Simulation summary

With vdW-DF3-opt2, we obtain for CdHg2S2Te2Zn (Amm2) (remark: doubtful: it includes the strain energy of another functional's geometry) an energy relative to the composition-weighted average of CdHg2ZnTe4 and CdHg2ZnS4 in their Amm2 forms of 38.90 meV atom⁻¹.

Calculations on CdHg2STe3Zn (Pm) with vdW-DF3-opt2 (remark: doubtful: it includes the strain energy of another functional's geometry) yield an energy relative to the composition-weighted average of CdHg2ZnTe4 and CdHg2ZnS4 in their Amm2 forms of 28.51 meV atom⁻¹.